Q: What does r2SCAN+rVV10 give for the band of the O-H stretch of weakly hydrogen-bonded OH bonded to Si (the higher in wavenumber of 2 such; one mode per cell) at the reacting site before the step O-HfI3* + NH3 → O-HfI2(NH2)* + HI (earlier: HfI4 binds at O-H and loses I as HI) on (101)-oriented alpha-cristobalite SiO2 with 4.9 Q3 Si-OH surface sites per nm² (supercell cross-section 1.6 nm²) (remark: such values missed their lab check in r2SCAN+rVV10)?
A: The harmonic frequency is 3782 cm⁻¹ and the ν̃_harm with H replaced by ²H is 2755 cm⁻¹.

Task: estimate the optB88-vdW//rev-vdW-DF2 result for the reaction CH3CH2I* → CH3CHI* + H* on Ir(111) precovered with 1.9 (MeCp) per nm² (1.61 nm² cell) (remark: the same calculation in rev-vdW-DF2 missed its lab check on clean surfaces' barriers; the barrier may be too high, as the path starts above the reactants' lowest state).
Answer: energy barrier for the surface reaction from the adsorbed initial state 1.16 eV and E_TS − E(separately adsorbed products) 1.24 eV

Q: What does r2SCAN-D4//ωB97X-D3(BJ) give for the gas-phase ligand exchange Nb(N(CH3)2)5 + AlH(CH3)2 → NbH(N(CH3)2)4 + Al(N(CH3)2)(CH3)2 (remark: not checked against measurements)?
A: The heat of reaction ΔH at 298 K is -31.4 kJ mol⁻¹.

Task: estimate the DD-PBE0 on r2SCAN geometries result for an extra Mg atom in hydrogenated amorphous carbon (a-C:H) with 36% H (mean over cells' lowest sites) (remark: not checked against measurements; the glass is a bond-switching model; charge or spin leaves the guest in some cells).
Answer: ε(2+/1+) − E_v 0.44 eV and ε(1+/0) − E_v 1.51 eV